Calculated properties

ordered Ge0.5Si0.5O2 (Cmmm, #65), uniaxially strained by -1.6% along [100] by HSE06@PBE => calculated E_g 5.14 eV
Ca3CTe (Pm-3m, #221), uniaxially strained by -0.75% along [001] by PBE0 => calculated E_g 0.00 eV
CdHgSTe (P4/mmm, #123), at a pressure of 3 GPa by GGA-PBE => calculated E_g 0.00 eV
KLaTi2O6 (Amm2, #38), biaxially strained by +1% in the (001) plane by GGA-PBEsol => calculated E_g 1.85 eV